DFT results

Formula & Symmetry & System & Method & Remark & Result \\
\hline
triclinic Bi$_3$Sb$_3$Se$_2$Te$_7$ & P1 & neutral native Bi interstitial, 30-atom cell, from the pure elements & r2SCAN+D3(BJ) & - & formation energy 1.54 eV \\
tetragonal triuranium silicide & I4/mcm & (101) surface, 7.3 Å film & r2SCAN+SOC & doubtful: it includes the strain energy of another functional's geometry & E$_{surf}$ 1.86 J/m² \\
rhombohedral K$_2$ScTlI$_6$ & R3 & - & DFT-r2SCAN & - & lattice parameter a 8.526 angstrom; length of lattice vector c 21.57 angstrom \\
monoclinic Mo$_8$P$_5$ & Pm & substitutional Sb impurity at the P site (site 3 of 5), 1 in 10 & DFT-r2SCAN & - & lattice parameter a 6.582 angstrom; cell length b 3.298 angstrom; length of lattice vector c 9.401 angstrom; average distance from the impurity site to the 7 nearest atoms 2.686 angstrom; per-atom volume change ΔV/V$_0$ 3.242 % \\
rhombohedral TiV$_7$ & R$\bar{3}$m & - & DFT-HSE06 & - & DOS near E$_F$ (about ±0.4 eV) 1.294 states/eV per atom \\
orthorhombic Al$_6$P$_2$As$_3$Sb & Pmm2 & - & PET-OMAD-S (machine-learned potential) & - & bulk modulus B 68 GPa \\
D019 Ti3Sn & P63/mmc & (10-11) surface, 10.3 Å film & r2SCAN-L & - & WF 3.48 eV \\
trigonal ZnNbF$_6$ & P312 & - & DFT-r2SCAN & - & cell volume per atom 12.8 A^3/atom \\
K2NiF4-type calcium orthosilicate & - & - & MN15 & - & calculated largest E$_g$ near the Fermi energy 7.758 eV; calculated electronic gap between occupied and empty levels 7.758 eV \\
monoclinic GaAlBAs$_3$ & Cm & (010) surface, 3.8 Å film & DFT-HSE06 & - & calculated smallest valence-to-conduction band gap at the same k-point 2.424 eV \\
tetragonal Y$_4$Ga$_2$O & I4/mmm & (100) surface, 9.0 Å film & DFT-r2SCAN & doubtful: the cells may differ in a second way, such as a distortion that only some of them made, so their differences needn't come from the stated change & E$_{surf}$ 1.14 J/m² \\
tetragonal Hf$_3$Nb$_2$C$_3$N$_2$ & I4/mmm & (110) surface, 9.0 Å film & DFT-r2SCAN & - & DOS near E$_F$ (about ±0.2 eV) 0.269 states/eV per atom \\
tetragonal TiVO$_4$ & I4$_1$md & - & PBEsol+DMFT & - & largest persistent d-electron local moment in the paramagnet 0.775 Bohr magnetons; largest instantaneous d-electron local moment 1.573 Bohr magnetons; mass enhancement m*/m 2.293 \\
monoclinic Ba$_2$Ti$_6$O$_{13}$ & C2/m & substitutional Rb impurity at the Ba site, 1 in 4 & HSEsol & - & DOS near E$_F$ (about ±0.4 eV) 0.106 states/eV per atom \\
tetragonal Fe$_2$NiB$_2$ & P4/mbm & substitutional Co impurity at the Fe site, 1 in 16 & PET-OMat-S (machine-learned potential) & - & substitutional energy 0.14 eV \\
benitoite-type BaSi$_4$O$_9$ & - & substitutional Te impurity at the Si site (6-fold site), 1 in 8 & GW (G₀W₀@HSE06) & - & calculated largest E$_g$ near the Fermi energy 5.838 eV; calculated electronic gap between occupied and empty levels 5.838 eV \\